Simulation summary

When SbS2 [C2/m] is calculated with HSE06+D3(BJ), the heat of formation is -0.35 eV atom⁻¹.
When Ba4ZrSnO8 [Cmmm] is calculated with r2SCAN, the heat of formation is -3.05 eV atom⁻¹.
When TiSn2S2Se4 [C2/m] is calculated with BEEF-vdW, the heat of formation is -0.57 eV atom⁻¹.
We ran HSE06 on Li2CdF6 [Fm-3m] and found that its heat of formation is -1.48 eV atom⁻¹.
We ran PBEsol on ZnNi2AuN [P4/mmm] and found that its heat of formation is -0.03 eV atom⁻¹.
We ran PBEsol on Lu4N2Te2Se [C2/m] and found that its heat of formation is -1.62 eV atom⁻¹.
We ran SevenNet-0 (machine-learned potential) on SrO2 [Pa-3] and found that its heat of formation is -1.87 eV atom⁻¹. When SrO2 (I4/mmm) is measured, the formation enthalpy is -633.4 kJ/mol (298 K).
When CsMgH2F [P4/mmm] is calculated with RPA@r2SCAN, the heat of formation is -1.34 eV atom⁻¹.
When CaAg3Al2 [Cmmm] is calculated with r2SCAN, the heat of formation is -0.28 eV atom⁻¹.
We ran PBEsol on ZrAg5Sb [P4/mmm] and found that its heat of formation is 0.14 eV atom⁻¹.
When Cs2KRuH6 [Fm-3m] is calculated with r2SCAN+rVV10 (remark: doubtful: the run may have ended in a false, metastable or unconverged electronic or spin state), the heat of formation is -0.22 eV atom⁻¹.
We ran r2SCAN on Rb2Cd2F4BrCl [I4mm] and found that its heat of formation is -2.32 eV atom⁻¹.